Simulation summary

Compound  System  Method  Result
OH-terminated m-ZrO2(-111) (4.5 bridging OH nm⁻²)  As atom (bonded to 3 H, and to Zr of the surface) of intact adsorbed AsH3, coverage 0.75 per nm²  r²SCAN on r²SCAN+rVV10 geometries  Bader charge of As (ground state) 0.70 e; Bader charge of As (with the core hole, counting its charge) 0.56 e; adsorbate's gain of Bader electrons with the core hole (which overstates the charge transfer) 0.15
zincblende GaAs  point defect Be_Ga, charge -1, atom: As with 1 Be at 2.30 Å and 3 Ga at 2.45 Å, 2.3 Å from the defect  r2SCAN  Bader charge of As (ground state) -0.91 e; change in the Bader charge of As (from the perfect crystal) -0.24 e